Simulation summary

Crystal; Space group; Case; Theory; Remark; Result; experiment
anatase (titanium dioxide); -; -; r²SCAN+D3(BJ); -; "theoretical density 3.890 g cm⁻³; mean nearest-neighbor separation 1.933 Å; unit-cell parameter a 3.782 Å; cell length c 9.533 Å; average distance from the Ti site to its 4 nearest neighbors 1.933 Å"; density 3.893 g/cm³ (anatase, 298 K, X-ray diffraction), a = 3.793, c = 9.512 Å (anatase)
Hg3Pb2SeTe4; Immm; -; vdW-DF2; -; near-Fermi-level density of states (DOS, window half-width ≈ 0.2 eV) 0.400 states/eV per atom; -
TiTaSTe3; P3m1; -; r²SCAN+rVV10; -; near-Fermi-level density of states (DOS, window half-width ≈ 0.2 eV) 0.614 states/eV per atom; -
Lu2AsO2; I4/mmm; -; HSEsol; -; near-Fermi-level density of states (DOS, window half-width ≈ 0.2 eV) 0.116 states/eV per atom; -
In3GaPSb3; Pm; -; PET-MAD-S 1.6 (machine-learned potential); -; formation enthalpy -0.24 eV/atom; -
As4Te3S3; Cm; -; HSE06+D3; -; calculated energy band gap 1.19 eV; -
BiSc2Sb; P6_3/mmc; -; DFT (PBEsol); -; atomic volume 25.6 Å³ per atom; -
IrTiGe; P-62m; -; LAK; -; near-Fermi-level density of states (DOS, window half-width ≈ 0.2 eV) 0.611 states/eV per atom; -
WBaAs3; C2/m; -; vdW-DF-cx; -; near-Fermi-level density of states (DOS, window half-width ≈ 0.2 eV) 0.411 states/eV per atom; -
Zn2KCsAs2; P-3m1; -; PBEsol+D3; -; formation enthalpy -0.43 eV/atom; -
As2SO2; P1; P1 configuration, 56% heteroatomic pairs; PBEsol+D3(BJ); doubtful: it includes the strain energy of another functional's geometry; ΔE relative to the C2 configuration -15.79 meV atom⁻¹; -
Rh2NpGe2; I4/mmm; -; DFT (LDA); -; "near-Fermi-level density of states (DOS, window half-width ≈ 0.2 eV) 2.232 states/eV per atom; degree of spin polarisation around E_F 78.29 %; largest atomic spin magnetic moment 3.505 μ_B"; -
C10H10Cl2CdN6O2; P-1; -; DFT (LDA); -; calculated direct gap E_g,dir 2.374 eV; -
Sn2Ti3Zr3; P-6m2; -; DFT (PBEsol); -; formation enthalpy -0.34 eV/atom; -
Tl2NbO3F; I4mm; -; M06-2X; -; calculated direct gap E_g,dir 6.373 eV; -
IrAsTe; Pmn2_1; -; MACE-MPA-0 (machine-learned potential); -; atomic volume 21.1 Å³ per atom; -
CoRuIrMgC; Pmmm; -; r²SCAN+rVV10; -; near-Fermi-level density of states (DOS, window half-width ≈ 0.2 eV) 0.532 states/eV per atom; -
Ga2TeS; P3m1; P3m1 configuration, 17% heteroatomic pairs; MACE-MPA-0+D3(BJ) (machine-learned potential); -; energy difference ΔE with respect to the P-3m1 arrangement having 0% dissimilar-atom pairs 0.213 meV atom⁻¹; -
Sn6GeSi3; R3m; -1.5% biaxial strain in the (0001) plane; DFT (r2SCAN); doubtful: the k-mesh, or the interpolation on it, may be too coarse; near-Fermi-level density of states (DOS, window half-width ≈ 0.2 eV) 0.120 states/eV per atom; -
FeCu2BaS4; I-42m; -; DFT (r2SCAN); -; "theoretical density 4.441 g cm⁻³; mean nearest-neighbor separation 2.392 Å; unit-cell parameter a 6.321 Å; cell length c 8.393 Å; average distance from the Fe site to its 4 nearest neighbors 2.258 Å"; -
trirutile VTa2O6; -; -; mBEEF; not the ground state; net magnetic moment μ 0.33 Bohr magnetons per atom; -
HfCu2Ba2S5; C2/m; -; MS0; -; calculated direct gap E_g,dir 0.656 eV; -
Ag9Cr2Ti; P4/mmm; at the lattice parameters of TiCr2Pt9; DFT (LDA); -; net magnetic moment μ 0.88 Bohr magnetons per atom; -
Al4Co3Ag; P4/mmm; -; MACE-MPA-0 (machine-learned potential); -; formation enthalpy -0.46 eV/atom; -